Computed values

- Sc2InAlN4 (Pm): GGA-PBEsol shear modulus (Hill average) 51.90 GPa, Young's modulus (Hill average) 138.9 GPa, median energy of the optical transitions 5.811 eV, Poisson's ratio (Hill average) 0.338, longitudinal speed of sound in a polycrystal 6.893 km/s, transverse speed of sound in a polycrystal 3.408 km/s
- Cr$_{2}$TiTe$_{2}$Se$_{2}$ (Cm), superlattice with a 1 + 1 repeat: HSE largest spin moment on one atom 3.568 μB
- K$_{6}$OS$_{2}$ (P$\bar{3}$m1): r²SCAN median energy of the optical transitions 6.537 eV
- Mo2IrCo (I4/mmm): HSE volume 13.6 Å³/atom